| formula | symmetry | system | method | remark | result |
|---|---|---|---|---|---|
| trigonal InSiO$_{3}$ | P$\bar{3}$1m | - | SevenNet-l3i5 (machine-learned potential) | without LO-TO splitting | highest optical phonon frequency at Γ 751 1/cm |
| monoclinic NbMoGe$_{4}$ | C2/m | Cr on the Mo site, 1 in 6 | GGA-PBEsol | - | energy of substitution 0.84 eV |
| β-BiTaO$_{4}$ | - | Ni on the Bi site (site 2 of 2), 12.5% Ni | r²SCAN | - | total spin moment m$_{s}$ of the cell 1 Bohr magnetons; maximum local spin moment 0.777 Bohr magnetons |
| tetragonal Ru$_{2}$PtCuAl$_{2}$ | P4/mmm | (110) slab, 6.4 Å film | HSE | - | electron work function 4.81 eV |
| tetragonal YScIn$_{2}$N$_{4}$ | P4mm | (110) slab, 11.7 Å film | r²SCAN+SOC | - | ionisation energy 3.97 eV |
| tetragonal HgZn$_{4}$STe$_{4}$ | I$\bar{4}$ | - | GGA-PBEsol | - | calculated band gap 0.84 eV |
| tetragonal TiVZn$_{4}$ | P4/mmm | - | r²SCAN | - | average DOS within approximately ±0.2 eV of the Fermi level 0.518 states/eV per atom |
| rhombohedral Zr$_{8}$C$_{5}$N$_{3}$ | R$\bar{3}$m | P on the C site (site 1 of 3), 20% P | r²SCAN | - | average DOS within approximately ±0.4 eV of the Fermi level 0.258 states/eV per atom |
| monoclinic Sn$_{2}$BiSbSe$_{5}$ | Cm | - | r²SCAN-L | - | calculated band gap 0.00 eV |
| orthorhombic Pd$_{2}$PtSn$_{2}$ | Cmc2$_{1}$ | (100) slab, 8.6 Å film | HISS | doubtful: it includes the strain energy of another functional's geometry | surface energy γ 1.34 J m-2 |
| tetragonal Ba$_{2}$SrMg | P4mm | neutral Ba vacancy (12-fold site), 32-atom cell | r²SCAN | - | average outward displacement of the defect's nearest neighbors -0.114 Å; maximum host-atom displacement Δr$_{max}$ 0.445 Å |
| BaPbSn2O6 | Pmm2 | - | r²SCAN | - | length of lattice vector a 4.118 Å; b lattice parameter 8.218 Å; length of lattice vector c 4.115 Å |